{"formula": "tetragonal Cs2Ge2Cl3Br3", "sg": "#115", "xc": "DFT (PBE)", "volume [Å³ per atom]": 33.1}